DFT results

Zn4Mg7Ca3 (space group C2/m) by r2SCAN => bulk modulus 39 GPa
Cs3InI4 (space group Cmmm) by r2SCAN+rVV10 => electrons per atom (filled shells, Cs 5p) 6.0, band centre from the valence band top (filled shells, Cs 5p) -7.66 eV, electrons per atom (filled shells, In 5s) 2.0, band centre from the valence band top (filled shells, In 5s) -2.46 eV, electrons per atom (filled shells, In 5p) 0.9, electrons per atom (filled shells, I 5p) 5.6
Al2Ag5 (space group C2/m) by r2SCAN => interband ε2 (0.5 eV) 42, interband ε2 (0.75 eV) 26, interband ε2 (1 eV) 16, interband ε2 (1.25 eV) 13, interband ε2 (1.5 eV) 12, interband ε2 (2 eV) 14
Zn11Hf3 (space group Immm) by r2SCAN => mean interband ε2 from 800 to 2500 nm 40
W14TiHf (space group Cmmm) by r2SCAN => interband ε2 (0.5 eV) 64, interband ε2 (0.75 eV) 36, interband ε2 (1 eV) 36, interband ε2 (1.25 eV) 36, interband ε2 (1.5 eV) 34, interband ε2 (2 eV) 24
Ga4Mg8Ca (space group I4/mmm) by r2SCAN => width of hyperbolic range 0.00 eV, mean interband ε2 from 800 to 2500 nm 53
UPdKSe3 (space group Cmcm) by r2SCAN+rVV10 => electron mass (along a) 1.3 m_e, electron mass (along c) 6.3 m_e, electron mass (along b) 17 m_e
Sc2Ru12Si7 (space group P-6) by r2SCAN => absorption of a small sphere in water (400 to 700 nm) 13 μm²/μm³, absorption of a small sphere in water (700 to 1350 nm) 4.8 μm²/μm³